First-principles data

Formula, Space group, Case, Theory, ΔHf [eV/atom]
Al2LaB, "P6222, #180", -, MACE-MPA-0 (machine-learned potential), -0.20
CaLa, "P4/mmm, #123", -, PBEsol, 0.12
GaNaS2, "P-6m2, #187", -, r2SCAN+D3(BJ), -0.34
Mo2SSeTe2, P-6m2, P-6m2 order with 0% unlike pairs, rev-vdW-DF2, -0.50